[r2SCAN] Ni3PtCa2 (#166): lattice constant a = 5.072 Å, lattice constant c = 12.85 Å, density = 7.851 g/cm³, mean distance to the nearest neighbour = 2.694 Å
[r2SCAN] In2AuNi2Cu (#65), +1.5% uniaxial strain parallel to [001]: lattice constant a = 5.293 Å, lattice constant b = 8.763 Å, lattice constant c = 4.448 Å, density = 9.779 g/cm³, mean distance to the nearest neighbour = 2.592 Å, shortest distance from Au to its first shell of neighbours = 2.560 Å
[r2SCAN] CoV5 (#65): lattice constant a = 2.948 Å, lattice constant b = 12.34 Å, lattice constant c = 4.155 Å, density = 6.891 g/cm³, mean distance to the nearest neighbour = 2.508 Å, shortest distance from Co to its first shell of neighbours = 2.496 Å
[r2SCAN] Al3Cu4PtCo2 (#156): lattice constant a = 4.062 Å, lattice constant c = 10.00 Å, density = 7.530 g/cm³, mean distance to the nearest neighbour = 2.423 Å
[r2SCAN] PtPd3Ge4 (Pm): lattice constant a = 5.755 Å, lattice constant b = 3.623 Å, lattice constant c = 6.227 Å, density = 10.29 g/cm³, mean distance to the nearest neighbour = 2.489 Å, β of the conventional cell = 90.05 °
[PBEsol] Cu5NiCo (#8): lattice constant a = 8.292 Å, lattice constant b = 2.470 Å, lattice constant c = 7.573 Å, density = 9.377 g/cm³, mean distance to the nearest neighbour = 2.470 Å, β of the conventional cell = 96.30 °
[HSE06+D3] SnF4 (C2/c), at 4 GPa: lattice constant a = 9.471 Å, lattice constant b = 4.859 Å, lattice constant c = 4.854 Å, density = 5.916 g/cm³, mean distance to the nearest neighbour = 2.065 Å, shortest distance from Sn to its first shell of neighbours = 2.064 Å [expt.: SnF4 (I4/mmm) at ambient pressure: density = 4.78 g/cm³ (292 K)]
[r2SCAN] CuPd2CaSrGe3 (#1): lattice constant a = 6.128 Å, lattice constant b = 6.133 Å, lattice constant c = 8.857 Å, density = 6.406 g/cm³, mean distance to the nearest neighbour = 2.633 Å, shortest distance from Cu to its first shell of neighbours = 2.387 Å
[r2SCAN] Mo2Nb2CN3 (#156), at 1.5 GPa: lattice constant a = 2.917 Å, lattice constant c = 11.49 Å, density = 8.470 g/cm³, mean distance to the nearest neighbour = 2.178 Å, shortest distance from C to its first shell of neighbours = 2.218 Å, longest distance from C to its first shell of neighbours = 2.222 Å
[r2SCAN] InPd3 (#221), -0.8% uniaxial strain parallel to [111]: lattice constant a = 4.002 Å, density = 11.24 g/cm³, mean distance to the nearest neighbour = 2.820 Å, shortest distance from In to its first shell of neighbours = 2.820 Å, longest distance from In to its first shell of neighbours = 2.840 Å, mean transverse strain = 0.262 %
[PBEsol] Fe4SiGe3 (#8), NM calculation: lattice constant a = 11.23 Å, lattice constant b = 3.800 Å, lattice constant c = 4.819 Å, density = 7.793 g/cm³, mean distance to the nearest neighbour = 2.357 Å
[PBEsol] Ti2FeS4 (#216), -1.5% (111) biaxial strain: lattice constant a = 9.824 Å, density = 3.922 g/cm³, mean distance to the nearest neighbour = 2.247 Å, shortest distance from S to its first shell of neighbours = 2.174 Å, longest distance from S to its first shell of neighbours = 2.432 Å, strain normal to the (111) plane = 1.518 % [expt.: unstrained Ti2FeS4 (heideite, C2/m): density = 3.95 g/cm³]
[HSE06] VLiSe2 (#160), -0.75% (0001) biaxial strain: lattice constant a = 3.350 Å, lattice constant c = 20.20 Å, density = 5.477 g/cm³, mean distance to the nearest neighbour = 2.508 Å, shortest distance from V to its first shell of neighbours = 2.473 Å, longest distance from V to its first shell of neighbours = 2.479 Å
[PBEsol] Zn6SSe2Te3 (#6): lattice constant a = 7.107 Å, lattice constant b = 4.115 Å, lattice constant c = 10.04 Å, density = 5.458 g/cm³, mean distance to the nearest neighbour = 2.450 Å, β of the conventional cell = 90.27 °
[HSE06] ScCd2CuTe4 (#42): lattice constant a = 9.092 Å, lattice constant b = 9.094 Å, lattice constant c = 12.77 Å, density = 5.309 g/cm³, mean distance to the nearest neighbour = 2.706 Å
[PBEsol] Mg12RbCs2As9 (#65): lattice constant a = 6.294 Å, lattice constant b = 18.88 Å, lattice constant c = 10.58 Å, density = 3.478 g/cm³, mean distance to the nearest neighbour = 2.790 Å
[r2SCAN] SrHg4As2 (#166): lattice constant a = 5.027 Å, lattice constant c = 24.51 Å, density = 9.657 g/cm³, mean distance to the nearest neighbour = 2.929 Å, shortest distance from As to its first shell of neighbours = 2.832 Å, longest distance from As to its first shell of neighbours = 3.606 Å
[r2SCAN] Ti3Ir2NiIn2Si (Amm2): lattice constant a = 3.031 Å, lattice constant b = 12.51 Å, lattice constant c = 7.416 Å, density = 9.973 g/cm³, mean distance to the nearest neighbour = 2.531 Å
[r2SCAN] Sn2Pb3MgS6 (#156), -1.5% (0001) biaxial strain: lattice constant a = 4.022 Å, lattice constant c = 20.58 Å, density = 6.195 g/cm³, mean distance to the nearest neighbour = 2.856 Å, shortest distance from S to its first shell of neighbours = 2.695 Å, longest distance from S to its first shell of neighbours = 2.982 Å
[HSE06+D3] C3BrN (#11): lattice constant a = 5.214 Å, lattice constant b = 6.444 Å, lattice constant c = 6.101 Å, density = 2.112 g/cm³, mean distance to the nearest neighbour = 1.300 Å, β of the conventional cell = 94.53 °
[r2SCAN] Ti5ScN6 (#12), at 2 GPa: lattice constant a = 5.229 Å, lattice constant b = 9.054 Å, lattice constant c = 5.229 Å, density = 5.240 g/cm³, mean distance to the nearest neighbour = 2.111 Å, shortest distance from N to its first shell of neighbours = 2.100 Å
[r2SCAN] Pd3V2 (#139): lattice constant a = 2.702 Å, lattice constant c = 19.36 Å, density = 9.897 g/cm³, mean distance to the nearest neighbour = 2.661 Å
[r2SCAN] Y6Ir3CoNi2Zn3 (Imm2), -2.25% uniaxial strain along [001]: lattice constant a = 8.287 Å, lattice constant b = 12.61 Å, lattice constant c = 5.460 Å, density = 8.628 g/cm³, mean distance to the nearest neighbour = 2.616 Å, shortest distance from Y to its first shell of neighbours = 2.816 Å
[r2SCAN] B11 AuTi (#129): lattice constant a = 3.327 Å, lattice constant c = 6.091 Å, density = 12.06 g/cm³, mean distance to the nearest neighbour = 2.722 Å, shortest distance from Ti to its first shell of neighbours = 2.722 Å, longest distance from Ti to its first shell of neighbours = 3.327 Å [expt.: a = 3.33 Å (TiCu type (B11), room-temperature phase)]